[DFT (PBE)] Sr2NbTiO6 (P4/mmm), +1% uniaxial strain along [001]: mean transverse strain ε_trans = -0.205 %
[DFT (r2SCAN)] wurtzite AlSb (P63mc), -0.75% uniaxial strain along [0001]: mean transverse strain ε_trans = 0.141 %
[DFT (PBEsol)] Zn4S3Se (P3m1), -1% uniaxial strain along [11-20]: mean transverse strain ε_trans = 0.297 %
[DFT (PBE)] Mg2Zn3O5 (R3m), -3% uniaxial strain along [0001]: mean transverse strain ε_trans = 0.821 %
[DFT (PBEsol)] BaPtSi3 (I4mm), -1.5% [001] uniaxial strain: mean transverse strain ε_trans = 0.455 %
[DFT (r2SCAN)] tetragonal CaTiO3 perovskite, -1% [110] uniaxial strain: mean transverse strain ε_trans = 0.199 %
[DFT (LDA)] AgCu5Cl6 (P3m1), +0.75% [11-20] uniaxial strain: mean transverse strain ε_trans = -0.303 %
[DFT (PBEsol)] tetragonal ZrOS (P4/nmm), -1% uniaxial strain along [110]: mean transverse strain ε_trans = 0.259 %
[DFT (PBE)] TaNbCN (P3m1), +1% uniaxial strain along [1-100]: mean transverse strain ε_trans = -0.218 %
[DFT (PBE)] Mn3Fe3GaBi (P-6m2), -2% uniaxial strain along [0001]: mean transverse strain ε_trans = 0.589 %
[DFT (PBEsol)] Fe2SeTe (P-6m2), -1.5% [1-100] uniaxial strain: mean transverse strain ε_trans = 0.440 %
[rev-vdW-DF2] GeSb2SeTe3 (R3m), -0.75% [11-20] uniaxial strain: mean transverse strain ε_trans = 0.255 %
[DFT (PBE)] V2GaN (P63/mmc), +1% uniaxial strain along [0001]: mean transverse strain ε_trans = -0.379 %
[DFT (PBE)] Cs3BiSbBr9 (P3m1), +1.2% [1-100] uniaxial strain: mean transverse strain ε_trans = -0.307 %
[rev-vdW-DF2] CrBr3 (R-3), -0.5% uniaxial strain along [1-100]: mean transverse strain ε_trans = 0.110 %
[DFT (PBE)] chalcopyrite CuInSe2 (I-42d), +1.5% uniaxial strain along [110]: mean transverse strain ε_trans = -0.472 %
[DFT (PBE)] GeSi3 (P3m1), +1.6% [0001] uniaxial strain: mean transverse strain ε_trans = -0.207 %
[DFT (PBEsol)] Cd2Zn2S3Se (P3m1), +2.4% [1-100] uniaxial strain: mean transverse strain ε_trans = -0.760 %
[PBE+D3(BJ)] Bi4S3Te3 (R3m), +1% uniaxial strain along [1-100]: mean transverse strain ε_trans = -0.333 %
[DFT (PBEsol)] Ba2HfO4 (I4/mmm), -1% uniaxial strain along [001]: mean transverse strain ε_trans = 0.235 %
[DFT (LDA)] Cd8S7Se (P3m1), +4.5% [1-100] uniaxial strain: mean transverse strain ε_trans = -1.667 %
[DFT (PBE)] LaYO3 (P3m1), +2.4% [1-100] uniaxial strain: mean transverse strain ε_trans = -0.996 %
[PBE+D3(BJ)] anti-litharge CuI, +2% [110] uniaxial strain: mean transverse strain ε_trans = -0.892 %
[DFT (PBEsol)] CsTlTiF6 (P3m1), -1% [11-20] uniaxial strain: mean transverse strain ε_trans = 0.534 %
[DFT (PBEsol)] HfZr2CN2 (P3m1), +1.2% [0001] uniaxial strain: mean transverse strain ε_trans = -0.307 %
[DFT (r2SCAN)] HfTi4N5 (I4/m), +2% [001] uniaxial strain: mean transverse strain ε_trans = -0.334 %
[DFT (PBE)] Lu (P63/mmc), -0.75% uniaxial strain along [0001]: mean transverse strain ε_trans = 0.127 %
[PBE+D3(BJ)] Sc2CuS3Se (P-6m2), +0.75% uniaxial strain along [11-20]: mean transverse strain ε_trans = -0.256 %
[DFT (PBE)] CdMn3Te4 (P-3m1), +2% uniaxial strain along [11-20] (remark: not the ground state): mean transverse strain ε_trans = -0.729 %
[DFT (PBE)] Mn2Fe2PtNi5 (P4mm), -0.5% uniaxial strain along [001]: mean transverse strain ε_trans = 0.222 %
[DFT (PBEsol)] YGdO3 (P3m1), -2% [1-100] uniaxial strain: mean transverse strain ε_trans = 0.928 %
[DFT (PBEsol)] CuAgBr2 (R3m), -3% [0001] uniaxial strain: mean transverse strain ε_trans = 1.372 %